Calculated properties

Calculations on the (100) surface of dicalcium plumbide (Ca₂Pb) (Pnma) (7.4 Å film) with PBEsol yield a surface formation energy of 0.7 J m-2.
Calculations on the (11-20) surface of BaRh2Zn (R3m) (8.7 Å film) with rev-vdW-DF2 yield a density of electronic states g(E) within roughly 0.2 eV on either side of the Fermi level of 1.095 states/eV per atom.